First-principles data

Formula, Symmetry, Functional, Result
beryllium arsenide BeAs₂, "C2/c, #15", HSE06, a-axis lattice constant 10.65 Å; unit-cell parameter b 10.65 Å; length of lattice vector c 8.358 Å; ρ 4.695 g/cm^3; nearest-neighbor distance averaged over all atoms 2.228 Å; β angle of the conventional unit cell 108.6 degrees
TiPdGe, P-6m2, PBEsol, bulk modulus B 165 GPa